formula  case  method  shortest Zn-Ni distance from the solute [Å]  shortest Zn-Al distance from the solute [Å]  Bader charge of the Zn solute [e]  Voronoi volume of the Zn solute [Å³]
Zn at a Ni site of the [1-10] Σ9 (221) symmetric tilt grain boundary in NiAl with the CsCl structure  most stable site, one solute atom per 0.74 nm²  r2SCAN  2.39  2.48  -0.92  13.0